First-principles data

The reaction Si-C + HBr → Si-Br + H-C of one molecule with one Si-C bond in amorphous SiBCN (hydrogen content 8 at.%, cell composition Si$_{28}$B$_{24}$N$_{54}$C$_8$H$_{10}$) (lowest found in a search over such bonds) was studied in PBE0-D3(BJ) on r²SCAN+rVV10 geometries (remark: barely checked against measurements; the glass is a bond-switching model; this glass's gap and easiest reactions may be those of defects; probably about 0.2 eV too low, to judge by coupled cluster on molecules; the molecule may have easier ways to react), where its transition state energy E$_{TS}$ (referenced to the free gas and pristine glass) equals 0.95 eV.

Within HSE06-D3(BJ)//r²SCAN+rVV10, the reaction O-H* + MoO2Cl2 → O-MoO2Cl* + HCl at a full inhibitor layer of (diethylamino)trimethylsilane (bound by SiMe3(NEt2) + H* → SiC3H9* + C4H11N; 2.8 per nm²), less one molecule per cell, on amorphous SiO$_2$ with 4.1×10¹⁴ OH/cm² (1.45 nm² cell) (remark: not checked against measurements; one patch of a glass that a learned potential made; the slab has a lower form) is found to have an apparent activation energy relative to the separated reactants of 0.20 eV, an activation barrier relative to the adsorbed state of 0.83 eV, an E(adsorbed products) − E(separated reactants) of -0.38 eV and a ΔE$_{rxn}$ (separated reactants → separated products) of 0.02 eV.

The reaction Hf(OtBu)4 → Hf(OtBu)3* + OtBu* (Hf(OtBu)4 = tetrakis(tert-butoxo)hafnium) at a full inhibitor layer of butanethiol (bound by BuSH → C4H9S* + ½ H2; 6.1 per nm²) on bare Cu(111) surface (1.48 nm² cell) was studied in rev-vdW-DF2//r²SCAN+rVV10 (remark: not checked against measurements; a higher saddle may lie on the way; a surface atom is drawn up, over an unknown barrier; an inhibitor lifts off the surface, over an unknown barrier; an unconfirmed saddle; includes a rearrangement of the surface; the inhibitors move aside, over an unknown barrier), where its apparent activation energy relative to the separated reactants equals 1.95 eV, its activation barrier relative to the adsorbed state equals 2.46 eV and its ΔE‡ shift of the TS level by the inhibitor (inhibited − uninhibited, best site on each) equals 2.30 eV.

The reaction MoO2Cl2 → MoO2Cl2* (between the inhibitors) at a full inhibitor layer of benzotriazole (bound by benzotriazole → C6H4N3* + ½ H2; 5.0 per nm²), less one molecule per cell, on bare TiN(100) (1.78 nm² cell) was studied in r²SCAN+rVV10 (remark: not checked against measurements; the top may be a constrained point on the way into the layer), where its apparent activation energy relative to the separated reactants equals 0.57 eV.